First-principles data

1. gaseous RuOF2, name: difluorooxoruthenium: B2GP-PLYP-D3(BJ)//ωB97X-D3(BJ) singlet–triplet electronic energy gap (ET − ES) 0.21 eV
2. gaseous CrOCl3⁺, singlet, cation of: trichlorooxochromium: ωB97M-V//ωB97X-D3(BJ) singlet–triplet electronic energy gap (ET − ES) 0.67 eV
3. gaseous ZrF(NMe2)2⁻, singlet, anion of: bis(dimethylamido)fluorozirconium: PBE0-D3(BJ)//ωB97X-D3(BJ) singlet–triplet electronic energy gap (ET − ES) 0.41 eV
4. gaseous HfBr2, name: hafnium dibromide: B2GP-PLYP-D3(BJ)//ωB97X-D3(BJ) singlet–triplet electronic energy gap (ET − ES) 0.34 eV